compound & symmetry & system & theory & remark & result \\
\hline
HfS$_4$Zr & P$\bar{3}$m1 & neutral hafnium vacancy defect (VHf), supercell of 36 atoms & PBE+D3(BJ) & doubtful: the moment doesn't fit the electron count, so bands are partly filled on this k-mesh & net spin magnetization integrated over the cell 2.126 μB; largest on-site spin moment 0.199 μB \\
NaAlSi & P4/nmm & Ga substituting for Al, 1 in 8 & DFT-LDA & doubtful: it includes the strain energy of another functional's geometry & energy of substitution 0.21 eV \\
TiNbCN & P4/mmm & neutral Nb vacancy, 32-atom cell, from the pure elements & DFT (PBEsol) & - & formation energy 4.91 eV \\
AlGa & R$\bar{3}$m & - & MACE-MPA-0 (machine-learned potential) & - & average volume per atom 17.3 Å³/atom \\